{"compound": "Ga3AsSb2", "space_group": "Imm2", "system": "neutral As vacancy defect (Vac_{As}), 30-atom cell", "method": "PBE", "computed gap between filled and empty levels [eV]": 0.000}
{"compound": "CuPt-ordered In0.5Ga0.5Sb", "system": "substitutional Cd impurity at the In site (Cd_{In}), 1 in 7", "method": "PBE", "computed gap between filled and empty levels [eV]": 0.000}
{"compound": "ordered W0.5Mo0.5O3", "space_group": "P4mm", "system": "neutral Mo on the W site (Mo_{W}), 32-atom cell", "method": "PW91", "computed gap between filled and empty levels [eV]": 0.000}
{"compound": "ordered W0.75Mo0.25O3", "space_group": "P4mm", "system": "neutral W vacancy defect (Vac_{W}) (site 2 of 3), 32-atom cell", "method": "LAK", "computed gap between filled and empty levels [eV]": 0.000}
{"compound": "CdHgZnTe3", "space_group": "P3m1", "system": "substitutional Ga impurity at the Hg site (Ga_{Hg}), under -2.4% of biaxial strain in the (0001) plane (on the ordered crystal's own axes), 1 in 4", "method": "PBEsol", "computed gap between filled and empty levels [eV]": 0.000}
{"compound": "ordered In0.5Al0.5As", "space_group": "R3m", "system": "neutral Al on the As site (Al_{As}) (next to 1 Al and 3 In), 32-atom cell", "method": "PBEsol", "computed gap between filled and empty levels [eV]": 0.000}
{"compound": "MnZnSe2", "space_group": "R3m", "method": "PBEsol", "remark": "not the ground state", "computed gap between filled and empty levels [eV]": 0.148}
{"compound": "ordered Sn0.125Ge0.25Si0.625", "space_group": "R3m", "system": "neutral Sn on the Si site (Sn_{Si}) (site 1 of 5), 32-atom cell", "method": "PBE", "computed gap between filled and empty levels [eV]": 0.136}
{"compound": "ordered Sb2Se1.5Te1.5", "space_group": "Pm", "system": "substitutional As impurity at the Te site (As_{Te}) (site 1 of 3), 1 in 12", "method": "PBE+D3(BJ)", "computed gap between filled and empty levels [eV]": 0.000}
{"compound": "antifluorite Mg2Ge", "system": "substitutional Sb impurity at the Ge site (Sb_{Ge}), 1 in 8", "method": "TPSS", "computed gap between filled and empty levels [eV]": 0.000}
{"compound": "ordered In0.75Ga0.25As", "space_group": "R3m", "system": "substitutional Te impurity at the As site (Te_{As}) (site 4 of 4), 1 in 16", "method": "WC", "computed gap between filled and empty levels [eV]": 0.000}
{"compound": "TiPtSi", "space_group": "F-43m", "system": "neutral Ti on the Pt site (Ti_{Pt}), 24-atom cell", "method": "PBE", "computed gap between filled and empty levels [eV]": 0.000}
{"compound": "Sc2InGaN4", "space_group": "I4/mmm", "method": "PBE", "computed gap between filled and empty levels [eV]": 0.139}
{"compound": "MgCdZnO3", "space_group": "Cm", "system": "substitutional Ag impurity at the Cd site (Ag_{Cd}) (site 1 of 2), 25% Ag", "method": "HSE06", "computed gap between filled and empty levels [eV]": 1.072, "net spin moment of the cell [μB]": 1, "largest spin moment on one atom [μB]": 0.381}
{"compound": "ordered Ge1.5Si1.5N4", "space_group": "R-3m", "system": "neutral N vacancy defect (Vac_{N}) (next to 2 Ge and 2 Si), 28-atom cell", "method": "PBEsol", "computed gap between filled and empty levels [eV]": 0.000}
{"compound": "In4Al2AsSb5", "space_group": "P3m1", "method": "LDA", "computed gap between filled and empty levels [eV]": 0.000}
{"compound": "ordered Mg0.5Zn0.5O", "space_group": "R-3m", "system": "neutral Mg vacancy defect (Vac_{Mg}), under +2.4% of biaxial strain in the (0001) plane ({111} on the underlying cubic axes), 28-atom cell", "method": "PBE0", "computed gap between filled and empty levels [eV]": 0.000, "net spin moment of the cell [μB]": 2, "largest spin moment on one atom [μB]": 0.198}
{"compound": "AuAgTe4", "space_group": "P2/c", "system": "neutral Ag interstitial (Ag_{i}), 24-atom cell", "method": "PBE", "computed gap between filled and empty levels [eV]": 0.000}
{"compound": "W2Mo2S7Se", "space_group": "Cm", "system": "neutral W vacancy (next to 4 S and 2 Se), 24-atom cell", "method": "rev-vdW-DF2", "computed gap between filled and empty levels [eV]": 0.044}
{"compound": "ordered AlP0.8As0.2", "space_group": "I-4", "system": "neutral Al on the As site (Al_{As}), 40-atom cell", "method": "PBEsol", "computed gap between filled and empty levels [eV]": 0.216}
{"compound": "K2TaSbO6", "space_group": "P4/mmm", "system": "substitutional N impurity at the O site (N_{O}) (next to 2 Ta), 8.33% N", "method": "PBEsol", "computed gap between filled and empty levels [eV]": 0.000}
{"compound": "In4Al2As3Sb3", "space_group": "P1", "system": "neutral Sb vacancy (next to 4 In), 24-atom cell", "method": "TPSS", "computed gap between filled and empty levels [eV]": 0.000}
{"compound": "InGa2PAs2", "space_group": "P3m1", "system": "substitutional Pb impurity at the In site (Pb_{In}), 1 in 4", "method": "PBE", "computed gap between filled and empty levels [eV]": 0.000}
{"compound": "TaAs2", "space_group": "C2/m", "system": "substitutional P impurity at the As site (P_{As}) (5-fold site), 12.5% P", "method": "PBE", "computed gap between filled and empty levels [eV]": 0.000}
{"compound": "β-Ge3N4", "space_group": "P63/m", "system": "S substituting for N (site 2 of 2), 6.25% S", "method": "PBEsol", "computed gap between filled and empty levels [eV]": 0.000}
{"compound": "ordered Cd0.5Zn0.5S0.2Te0.8", "space_group": "P1", "system": "neutral Zn vacancy defect (Vac_{Zn}) (site 5 of 5), 40-atom cell", "method": "PBEsol", "computed gap between filled and empty levels [eV]": 0.000}
{"compound": "ordered Ge0.8125Si0.1875", "space_group": "Cm", "system": "neutral Ge vacancy defect (Vac_{Ge}) (site 1 of 10), 32-atom cell", "method": "PBE", "computed gap between filled and empty levels [eV]": 0.000}
{"compound": "ordered Li3OCl0.5Br0.5", "space_group": "P4/mmm", "system": "substitutional Ni impurity at the Li site (Ni_{Li}) (site 2 of 3), 1 in 18", "method": "PBEsol+U", "computed gap between filled and empty levels [eV]": 1.997}
{"compound": "HfSnSe4", "space_group": "P-3m1", "system": "neutral interstitial H atom (H_{i}), 24-atom cell", "method": "PBE", "computed gap between filled and empty levels [eV]": 0.000, "computed widest gap near the Fermi level [eV]": 0.231}
{"compound": "ordered Cd0.25Zn0.75O", "space_group": "P3m1", "method": "LDA", "computed gap between filled and empty levels [eV]": 0.105}
{"compound": "Sr2ZrSnO6", "space_group": "I4/m", "system": "substitutional N impurity at the O site (N_{O}) (6-fold site), 16.7% N", "method": "HSEsol", "remark": "doubtful: the cell's symmetry or starting geometry may have kept it from a lower structure", "computed gap between filled and empty levels [eV]": 0.000}
{"compound": "ordered In0.5Ga0.5As0.75Sb0.25", "space_group": "Pm", "system": "substitutional Zn impurity at the In site (Zn_{In}) (next to 3 As and 1 Sb), 1 in 8", "method": "PBE", "computed gap between filled and empty levels [eV]": 0.000}